[TASK on r²SCAN geometries] AlAs (space group F-43m) doped with 3.4×10²⁰ cm⁻³ Mg occupying 1.56% of the Al sublattice, periodically repeated neutral dopants, lattice constants fixed at the undoped r2SCAN values, no SOC (remark: not checked against measurements): Fermi-surface band velocity as a fraction of the undoped band's, corrected for folding by the dopant superlattice = 0.90, unfolded spectral weight at the Fermi wave vector k_F = 83 %, contribution of magnesium orbitals to the band on the Fermi surface (FS) = 0.8 %, host band weight on the substitution site before doping (at the Fermi surface) = 0.2 %
[TASK on r²SCAN geometries] indium-doped cubic ZnS (space group F-43m), 3.12% Zn-site substitution, 8.0×10²⁰ cm⁻³, periodically repeated neutral dopants, lattice constants fixed at the undoped r2SCAN values, no SOC (remark: not checked against measurements): folding-corrected conduction band slope dE/dk relative to the undoped band's, at the energy one electron per dopant would fill up to = 0.98, spectral weight of the unfolded conduction band at the level corresponding to one electron per dopant = 84 %, In-derived fraction of the conduction band (CB) at the nominal Fermi level for one electron per impurity = 0.9 %, conduction-band character from the original atom on the dopant site before substitution, at the one-electron-per-dopant Fermi level = 1.4 %
[LAK on r²SCAN geometries] MgZnO2 (Pmc21) with Mo on 6.25% of the Zn sites (1.3×10²¹ cm⁻³), ordered alloy, periodic array of neutral dopants, at the undoped r2SCAN lattice, site symmetry 1, no spin-orbit coupling (remark: not checked against measurements; another form is close in energy, and other methods may prefer it; its carriers are neither clearly free nor bound): folding-corrected conduction band slope dE/dk relative to the undoped band's, at the energy one electron per dopant would fill up to = 0.88, spectral weight of the unfolded conduction band at the level corresponding to one electron per dopant = 84 %, Mo-derived fraction of the conduction band (CB) at the nominal Fermi level for one electron per impurity = 13 %, conduction-band character from the original atom on the dopant site before substitution, at the one-electron-per-dopant Fermi level = 2.0 %
[LAK on r²SCAN geometries] AlP (space group F-43m) doped with 7.6×10²⁰ cm⁻³ Be occupying 3.12% of the Al sublattice, periodically repeated neutral dopants, lattice constants fixed at the undoped r2SCAN values, no SOC (remark: not checked against measurements): Fermi-surface band velocity as a fraction of the undoped band's, corrected for folding by the dopant superlattice = 0.99, unfolded spectral weight at the Fermi wave vector k_F = 95 %, contribution of beryllium orbitals to the band on the Fermi surface (FS) = 1.4 %, host band weight on the substitution site before doping (at the Fermi surface) = 0.5 %
[DFT-r2SCAN] cubic SrTiO3 (Pm-3m) with H/(H+O) = 2.08% (1.0×10²¹ cm⁻³), periodically repeated neutral dopants, lattice constants fixed at the undoped r2SCAN values, no SOC (remark: not checked against measurements): Fermi-surface band velocity as a fraction of the undoped band's, corrected for folding by the dopant superlattice = 0.95, unfolded spectral weight at the Fermi wave vector k_F = 98 %, contribution of hydrogen orbitals to the band on the Fermi surface (FS) = 0.0 %, host band weight on the substitution site before doping (at the Fermi surface) = 0.0 %
[LAK on r²SCAN+rVV10 geometries] γ-InSe (R3m) with Si on 2% of the In sites (3.4×10²⁰ cm⁻³), bulk layered crystal, periodic array of neutral dopants, site beside 3 Se and 1 In (in its layer's lower half, along z), at the undoped r2SCAN+rVV10 lattice, site symmetry 3m, no spin-orbit coupling (remark: not checked against measurements; another form is close in energy, and other methods may prefer it): Fermi-surface band velocity as a fraction of the undoped band's, corrected for folding by the dopant superlattice = 0.90, unfolded spectral weight at the Fermi wave vector k_F = 92 %, contribution of silicon orbitals to the band on the Fermi surface (FS) = 4.1 %, host band weight on the substitution site before doping (at the Fermi surface) = 1.4 %
[LAK on r²SCAN geometries] Ge-substituted R3m InGaZnO4 (Ga-site fraction 4%, dopant density 4.9×10²⁰ cm⁻³), crystalline, separate Ga and Zn layers, periodic dopants (q = 0), undoped r2SCAN cell, w/o SOC (remark: not checked against measurements): Fermi-surface band velocity as a fraction of the undoped band's, corrected for folding by the dopant superlattice = 1.01, unfolded spectral weight at the Fermi wave vector k_F = 98 %, contribution of germanium orbitals to the band on the Fermi surface (FS) = 1.5 %, host band weight on the substitution site before doping (at the Fermi surface) = 0.7 %
[TASK on r²SCAN geometries] AlAs (F-43m) with Zn on 6.25% of the Al sites (1.4×10²¹ cm⁻³), periodic array of neutral dopants, at the undoped r2SCAN lattice, no spin-orbit coupling (remark: not checked against measurements): Fermi-surface band velocity as a fraction of the undoped band's, corrected for folding by the dopant superlattice = 1.01, unfolded spectral weight at the Fermi wave vector k_F = 74 %, contribution of zinc orbitals to the band on the Fermi surface (FS) = 6.4 %, host band weight on the substitution site before doping (at the Fermi surface) = 1.0 %
[LAK on r²SCAN geometries] Zn2SnO4 (P4122), with 3.12% of O replaced by H (1.5 × 10^21 cm^-3), supercell with periodic neutral dopants, first shell 3 Zn and 1 Sn, lattice vectors of the undoped host (r2SCAN), local symmetry 1, scalar-relativistic (no SOC) (remark: not checked against measurements): Fermi-surface band velocity as a fraction of the undoped band's, corrected for folding by the dopant superlattice = 0.83, unfolded spectral weight at the Fermi wave vector k_F = 79 %, contribution of hydrogen orbitals to the band on the Fermi surface (FS) = 1.0 %, host band weight on the substitution site before doping (at the Fermi surface) = 1.6 %
[LAK on r²SCAN geometries] ZnSe (F-43m) with a substitutional arsenic concentration of 1.4×10²¹ cm⁻³ (6.25% of the selenium sublattice), periodically repeated neutral dopants, lattice constants fixed at the undoped r2SCAN values, no SOC (remark: not checked against measurements; the mass is rough, as the band is strongly mixed): Fermi-surface band velocity as a fraction of the undoped band's, corrected for folding by the dopant superlattice = 1.01
[TASK on r²SCAN geometries] Zn2SnO4 (P4122), with 6.25% of O replaced by Cl (3.1 × 10^21 cm^-3), periodic array of neutral dopants, site beside 3 Zn and 1 Sn, at the undoped r2SCAN lattice, no spin-orbit coupling (remark: not checked against measurements): Fermi-surface band velocity as a fraction of the undoped band's, corrected for folding by the dopant superlattice = 0.95, unfolded spectral weight at the Fermi wave vector k_F = 87 %, contribution of chlorine orbitals to the band on the Fermi surface (FS) = 4.0 %, host band weight on the substitution site before doping (at the Fermi surface) = 3.4 %
[DFT-r2SCAN] β polymorph of Ga2O3 (C2/m) with 9.5×10²⁰ tantalum atoms per cm³ in place of 2.5% of its gallium atoms, dopants: neutral and periodic, site neighbors: 6 O, lattice: undoped r2SCAN, site symmetry: m, SOC: off (remark: not checked against measurements): Fermi-surface band velocity as a fraction of the undoped band's, corrected for folding by the dopant superlattice = 0.97, unfolded spectral weight at the Fermi wave vector k_F = 96 %, contribution of tantalum orbitals to the band on the Fermi surface (FS) = 2.4 %, host band weight on the substitution site before doping (at the Fermi surface) = 1.3 %
[HSE06 on r²SCAN geometries] CdTe (space group F-43m) doped with 4.5×10²⁰ cm⁻³ Sb occupying 3.12% of the Te sublattice, periodic doping, neutral charge state, lattice vectors held at pristine r2SCAN+rVV10 values, SOC off (remark: not checked against measurements; the mass is rough, as the band is strongly mixed): Fermi-surface band velocity as a fraction of the undoped band's, corrected for folding by the dopant superlattice = 1
[HSE06 on r²SCAN geometries] AlAs (F-43m) with Si on 3.12% of the As sites (6.8×10²⁰ cm⁻³), periodic array of neutral dopants, at the undoped r2SCAN lattice, no spin-orbit coupling (remark: not checked against measurements): Fermi-surface band velocity as a fraction of the undoped band's, corrected for folding by the dopant superlattice = 1.01, unfolded spectral weight at the Fermi wave vector k_F = 72 %, contribution of silicon orbitals to the band on the Fermi surface (FS) = 11 %, host band weight on the substitution site before doping (at the Fermi surface) = 2.6 %
[HSE06 on r²SCAN geometries] Hg-substituted GaN (P63mc, Ga-site dopant fraction 2.78%, dopant concentration 1.2×10²¹ cm⁻³), periodically repeated neutral dopants, lattice constants fixed at the undoped r2SCAN values, no SOC (remark: not checked against measurements): band velocity relative to the undoped band's, corrected for the dopant array's band folding, valence band, at the level one hole per dopant would reach = 0.91, unfolded valence-band spectral weight retained at the filling level for one hole per dopant atom = 69 %, share of the band on Hg in the valence band at the level that one hole per dopant would reach = 3.5 %, fraction of undoped valence-band states on the atom that the dopant replaces, at E_F for one hole per dopant = 0.6 %
[LAK on r²SCAN geometries] GaP (F-43m) with Cd on 6.25% of the Ga sites (1.5×10²¹ cm⁻³), periodic array of neutral dopants, at the undoped r2SCAN lattice, no spin-orbit coupling (remark: not checked against measurements): Fermi-surface band velocity as a fraction of the undoped band's, corrected for folding by the dopant superlattice = 0.94, unfolded spectral weight at the Fermi wave vector k_F = 71 %, contribution of cadmium orbitals to the band on the Fermi surface (FS) = 7.0 %, host band weight on the substitution site before doping (at the Fermi surface) = 1.7 %